Calculated properties

DFT-PBEsol run on ordered Ta0.5Nb0.5P (Imm2, no. 44), neutral Ta-on-Nb antisite (Ta_Nb), 36-atom supercell at -2% (001) epitaxial strain ({001} in tetragonal indexing), pure-element chemical potentials (remark: doubtful: it includes the strain energy of another functional's geometry) finished: E_f = 0.16 eV
PBE+D3(BJ) run on NbSnSe4 (P-3m1, no. 164), neutral Se vacancy (V_Se) (next to 3 Sn), 24-atom supercell, referenced to the pure elements finished: E_f = 1.32 eV
DFT-PBE run on Al6PAs2Sb3 (Pm), neutral Al vacancy (site 5 of 6), 48-atom cell, from the pure elements (remark: doubtful: it includes the strain energy of another functional's geometry) finished: E_f = 1.54 eV
PET-OMat-S (machine-learned potential) run on CdHg2SeTe2 (P3m1, no. 156), neutral Hg vacancy (V_Hg) (next to 1 Se and 3 Te), 24-atom supercell, referenced to the pure elements finished: E_f = 1.64 eV
PBEsol+D3 run on α-quartz SiO2, neutral O vacancy (V_O), 27-atom supercell, Si-rich conditions (remark: doubtful: it includes the strain energy of another functional's geometry) finished: E_f = 1.18 eV
DFT-PBE run on HfGeSi4N8 (I-4, no. 82), neutral H interstitial (H_i), 28-atom supercell, referenced to the pure elements (remark: doubtful: it includes the strain energy of another functional's geometry) finished: E_f = 1.39 eV
MACE-MPA-0 (machine-learned potential) run on BiSbTe3, neutral Bi-on-Te antisite (Bi_Te) (next to 3 Bi and 3 Sb) in a sheet, 20-atom supercell, referenced to the pure elements finished: E_f = 1.00 eV
MACE-MPA-0 (machine-learned potential) run on HfZrO3S (Pmm2), neutral Zr interstitial, 24-atom cell, from the pure elements finished: E_f = 0.04 eV